DFT results

| Compound | Symmetry | Case | Theory | Remark | Result |
|---|---|---|---|---|---|
| hexagonal Sb2Te | P-3m1 | Se substituting for Te (3-fold site), 16.7% Se | HSE06+D3(BJ) | doubtful | N(E) within ~0.4 eV of E_F 0.141 states/eV per atom |
| In5Al3Sb8 | Pm | neutral In vacancy (site 4 of 5), 32-atom cell | OFR2 | - | theoretical max. energy gap near E_F 0.351 eV; theoretical HOMO-LUMO energy gap ΔE_HL 0.000 eV |
| lead tin sulfide (Pb4SnS5) | No. 87 | - | PET-OMat-S (machine-learned potential) | - | compression modulus 52 GPa |
| Hf8Co4Sn3Sb | Cm | - | PET-OMat-S (machine-learned potential) | - | v_t (polycrystal) 1.864 km s⁻¹; θ_D^el 231.3 K |
| indium aluminum arsenide (In5Al3As8) | No. 160 | Si at the As position (Si_As) (site 3 of 8), on 1 of 24 sublattice sites | hybrid DFT (HSE06) | doubtful: it includes the strain energy of another functional's geometry | ΔE_sub 2.30 eV |
| magnesium chromium sulfide (Mg6CrS8) | No. 225 | neutral S vacancy (V_S) (6-fold site), 30-atom supercell, referenced to the pure elements | hybrid DFT (HSE06) | doubtful: it includes the strain energy of another functional's geometry | defect formation enthalpy ΔH_f 0.07 eV |
| Sc2S2Te(010) surface | No. 71 | thickness t = 10.1 Å | hybrid DFT (HSE06) | - | avg. NN distance r_NN 2.568 Å; height difference between the highest and lowest nuclei in the film 8.764 Å; shortest interatomic distance 2.448 Å |
| tin silicide (SnSi7) | No. 11 | neutral F in an interstitial position (F_i), cell size N_atoms = 32 | DFT-PBEsol | - | N(E) within ~0.4 eV of E_F 0.088 states/eV per atom |
| Rb2KOCl(110) surface | No. 63 | thickness t = 15.8 Å | hybrid DFT (HSE06) | - | surface energy per unit area 0.23 J/m² |
| Ba3In2O4S2(101) surface | No. 139 | thickness t = 12.7 Å | optPBE-vdW | - | electron affinity χ 4.38 eV |
| LaTlSSe(11-20) surface | No. 160 | thickness t = 4.3 Å | hybrid DFT (HSE06) | - | avg. NN distance r_NN 2.811 Å; height difference between the highest and lowest nuclei in the film 2.081 Å; shortest interatomic distance 2.687 Å |
| Nb2Ru6B | Fm-3m | (111) surface, 9.1 Å film | PET-OMat-S (machine-learned potential) | - | surface energy per unit area 2.29 J/m² |
| strontium lead selenide (Sr4PbSe5) | No. 87 | (100) face, thickness t = 14.7 Å | HISS+SOC | - | theoretical VBM–CBM gap 2.12 eV |
| lanthanum bromide (LaBr2) | No. 160 | 2D form, 4-layer-thick film | vdW-DF-C09 | - | theoretical VBM–CBM gap 0.00 eV |
| Ba3IrC3N3 | No. 176 | - | r2SCAN+SOC | - | heat of formation -0.82 eV atom⁻¹ |
| Ga4P2AsSb | No. 6 | neutral Sb on the As site (Sb_As), cell size N_atoms = 32 | DFT-PBEsol | - | theoretical HOMO-LUMO energy gap ΔE_HL 0.000 eV |
| indium aluminum arsenide (In7AlAs8) | No. 25 | Si at the As position (Si_As) (site 5 of 6), 12.5% Si-doped | DFT (r2SCAN) | - | lattice constant a 4.251 Å; unit-cell edge length b 8.429 Å; lattice parameter c 12.32 Å; average of the 4 shortest interatomic distances from the doping site 2.617 Å; per-atom volume change ΔV/V_0 -0.432 % |
| Mn-Pt-Pd compound MnPt4Pd3 | No. 12 | Cu at the Pd position (Cu_Pd) (next to 4 Mn and 8 Pt), on 1 of 12 sublattice sites | DFT-PBEsol | - | N(E) within ~0.4 eV of E_F 1.163 states/eV per atom; spin polarization around the Fermi energy 19.65 %; total magnetization of the cell 16.11 Bohr magnetons; largest single-site spin moment (m_max) 3.611 Bohr magnetons |
| LaIrSbO6 | No. 149 | - | DFT (r2SCAN) | - | heat of formation -1.97 eV atom⁻¹ |
| Ba-Rh-Pt-Ag compound Ba8RhPtAg2 | No. 10 | neutral Rh on the Ag site (Rh_Ag), cell size N_atoms = 24 | hybrid DFT (HSE06) | - | N(E) within ~0.4 eV of E_F 0.510 states/eV per atom |
| InGa3P3Sb | No. 25 | neutral Ga interstitial (Ga_i), cell size N_atoms = 32 | hybrid DFT (HSE06) | - | theoretical max. energy gap near E_F 0.620 eV; theoretical HOMO-LUMO energy gap ΔE_HL 0.000 eV |
| Co-Ni compound Co2Ni7 | - | thin (11-20)-oriented layer, ~8 Å slab cut parallel to the {211} planes of the cubic parent structure | optB88-vdW | - | magnetization M 0.88 μ_B/atom |
| Ca-Ag-Zn compound Ca3Ag2Zn | No. 65 | - | DFT-PBEsol | - | θ_D^el 214.9 K |
| Ta-V-Ru-Al compound TaVRuAl | No. 216 | (110) face, thickness t = 4.4 Å | DFT (r2SCAN) | - | avg. NN distance r_NN 2.535 Å; height difference between the highest and lowest nuclei in the film 2.402 Å; shortest interatomic distance 2.444 Å |